Within PBEsol, tetragonal In₂Cu₂NiRhZr₂ [P4̄m2, no. 115] is found to have a calculated bandgap of 0.00 eV.
tetragonal Ni₂Ce₃B₂N₃ [I4/mmm, no. 139] was studied in HSE06, where its calculated bandgap equals 0.00 eV.
tetragonal VAu₃Te₄ [P4̄2m, no. 111] was studied in r²SCAN, where its calculated bandgap equals 0.00 eV.
Ag2BiPO6 [C2/m] (on the lattice of Ag2VPO6) was studied in MS0, where its calculated bandgap equals 0.62 eV.
orthorhombic Bi₂SnZn [Pmmn, no. 59] (+1% axial strain in the [001] direction) was studied in HSE06, where its calculated bandgap equals 0.00 eV.
chalcopyrite CuBSe2 [I-42d] was studied in LDA, where its calculated bandgap equals 1.37 eV.
Within HSE06, cubic Sn₃P₄ [P4̄3m, no. 215] (in the unit cell of Ge₃P₄) is found to have a calculated bandgap of 0.60 eV.
Within HSE06, orthorhombic Ni₂PtMn₃ [Pmma, no. 51] is found to have a calculated bandgap of 0.00 eV.
Within LDA, tetragonal Al₂CoNi₂MnTi₂ [P4̄m2, no. 115] (in the unit cell of Ti₂MnRh₂CoAl₂) is found to have a calculated bandgap of 0.00 eV.
Within PBEsol, rhombohedral Ga₄In₃SbAs₆ [R3m, no. 160] ((0001) plane strained biaxially by -2%) is found to have a calculated bandgap of 0.00 eV.
trigonal AlGaIn₄N₆ [P3, no. 143] (+1.5% shear, axes [112̄0] and [11̄00]) was studied in HSE06@PBE, where its calculated bandgap equals 1.38 eV.
Within r²SCAN, rhombohedral In₄NAs₂Sb [R3m, no. 160] (-2% axial strain in the [0001] direction) is found to have a calculated bandgap of 0.00 eV.
monoclinic Mn₃CoFe₂ [P2/m, no. 10] ((010) plane strained biaxially by -1%) was studied in HSE06, where its calculated bandgap equals 0.00 eV.
rhombohedral Sn₃Ge₆C [R3m, no. 160] was studied in PBEsol, where its calculated bandgap equals 0.00 eV.
Within HSE06, orthorhombic ordered Mg₀.₅Hg₀.₂₅Zn₀.₂₅Se₀.₂₅Te₀.₇₅ [Pmm2, no. 25] is found to have a calculated bandgap of 1.77 eV.
Y2IrNi3 [R-3m] was studied in PBEsol+DMFT, where its calculated bandgap equals 0.00 eV.